We ran DFT-LDA on SbBN<sub>2</sub> (Amm2) and found that its calculated band gap is 0.00 eV.